Calculated properties

According to r²SCAN, w-boron nitride (uniaxial strain ε = +2.4% along [1-100]) has a unit-cell edge length a of 2.591 Å, a lattice constant c of 4.207 Å, a ρ_calc of 3.417 g/cm³, a mean nearest-neighbour (NN) spacing of 1.568 Å, a shortest center-to-vertex distance in the B coordination polyhedron of 1.568 Å and a longest B bond length in the first coordination shell of 1.593 Å. Experimentally, unstrained BN (wurtzite (B4), P63mc) has a = 2.55, c = 4.215 Å (X-ray powder diffraction). Experimentally, unstrained BN (wurtzite, P63mc) has a density of 3.48 g/cm³ (300 K).

At the r²SCAN level, tetragonal Ga2AlPAs2 (I-4m2, no. 119) (biaxially strained by +1.6% in the (001) plane) shows a unit-cell edge length a of 4.023 Å, a lattice constant c of 16.54 Å, a ρ_calc of 4.308 g/cm³, a mean nearest-neighbour (NN) spacing of 2.428 Å, a shortest center-to-vertex distance in the As coordination polyhedron of 2.454 Å and a longest As bond length in the first coordination shell of 2.460 Å.

According to r²SCAN+D3(BJ), trigonal Hf3S2Se3Te (P3m1, no. 156) (biaxially strained by -0.8% in the (0001) plane) has a unit-cell edge length a of 3.710 Å, a lattice constant c of 18.71 Å, a ρ_calc of 7.178 g/cm³, a mean nearest-neighbour (NN) spacing of 2.628 Å, a shortest center-to-vertex distance in the S coordination polyhedron of 2.545 Å and a longest S bond length in the first coordination shell of 2.549 Å.

At the r²SCAN level, tetragonal YbRu2Si2 (I4/mmm, no. 139) (remark: doubtful) shows a unit-cell edge length a of 4.161 Å and a lattice constant c of 9.549 Å.

According to r²SCAN, hexagonal MnAl5 (P-62m, no. 189) has a unit-cell edge length a of 4.658 Å, a lattice constant c of 4.486 Å, a ρ_calc of 3.741 g/cm³, a mean nearest-neighbour (NN) spacing of 2.619 Å, a shortest center-to-vertex distance in the Mn coordination polyhedron of 2.683 Å and a longest Mn bond length in the first coordination shell of 2.689 Å.

At the r²SCAN level, tetragonal LiSr2AgO4 (P4/mmm, no. 123) shows a unit-cell edge length a of 5.715 Å, a lattice constant c of 3.403 Å, a ρ_calc of 5.290 g/cm³ and a mean nearest-neighbour (NN) spacing of 2.171 Å.

According to PBEsol, orthorhombic BaMg2O3 (Immm, no. 71) (biaxially strained by -0.75% in the (010) plane) has a unit-cell edge length a of 3.542 Å, a length of lattice vector b of 4.204 Å, a lattice constant c of 10.52 Å, a ρ_calc of 4.957 g/cm³, a mean nearest-neighbour (NN) spacing of 2.141 Å and a shortest center-to-vertex distance in the Mg coordination polyhedron of 2.006 Å.

According to r²SCAN, tetragonal ordered Ba0.5Sr0.5AgTeF (P4mm, no. 99) has a unit-cell edge length a of 4.438 Å, a lattice constant c of 9.722 Å, a ρ_calc of 6.365 g/cm³ and a mean nearest-neighbour (NN) spacing of 2.735 Å.